DFT-r2SCAN gives 1/3[$\bar{1}$2$\bar{1}$0](10$\bar{1}$1) slip in Y in P6$_3$/mmc a magnitude of the slip displacement vector of 3.682 Å.
DFT-r2SCAN gives 1/3[1$\bar{1}$00](0001) slip in Ru in P6$_3$/mmc (under 2% compressive biaxial strain in the plane) a magnitude of the slip displacement vector of 1.530 Å.